{"formula": "H-passivated Ge(111)", "case": "neutral Si atom on Ge's site, lateral cell area of 1.25 nm²", "xc": "rev-vdW-DF2//r²SCAN+rVV10", "remark": "r2SCAN+rVV10 missed its lab check", "segregation energy from the eighth atomic layer to the top atomic layer (negative if favourable) [eV]": -0.16, "segregation energy from the eighth atomic layer to the second atomic layer (negative if favourable) [eV]": -0.02, "segregation energy from the eighth atomic layer to the third atomic layer (negative if favourable) [eV]": -0.01, "segregation energy from the eighth atomic layer to the fourth atomic layer (negative if favourable) [eV]": 0.00}
{"formula": "adsorbate-free GaAs(001) with the c(4×4)α structure", "case": "neutral P atom on As's site, lateral cell area of 1.28 nm²", "xc": "rev-vdW-DF2//r²SCAN+rVV10", "remark": "r2SCAN+rVV10 missed its lab check", "segregation energy from the eighth atomic layer to the top atomic layer (negative if favourable) [eV]": 0.35, "segregation energy from the eighth atomic layer to the second atomic layer (a fourfold site) (negative if favourable) [eV]": 0.06, "segregation energy from the eighth atomic layer to the second atomic layer (a fourfold site next to two anions) (negative if favourable) [eV]": 0.12, "segregation energy from the eighth atomic layer to the second atomic layer (a threefold site) (negative if favourable) [eV]": 0.24, "segregation energy from the eighth atomic layer to the second atomic layer (a threefold site next to one anion) (negative if favourable) [eV]": 0.25, "segregation energy from the eighth atomic layer to the fourth atomic layer (negative if favourable) [eV]": -0.05}